DFT results

[HSE06] bixbyite In2O3 (space group Ia-3), Ca on In's site, charge +1, spin 1, on the In site with 6 O at a mean 2.18 Å, about Ci symmetry, nucleus: Ca with 6 O at 2.28 to 2.37 Å, part of the defect, 2.37 Å from the atom with the most spin (remark: a lower, rearranged state exists; the isotropic part lacks core polarization): isotropic ⁴³Ca hyperfine coupling a = 2.31 MHz, axial ⁴³Ca hyperfine coupling b (A∥ = a + 2b) = -0.20 MHz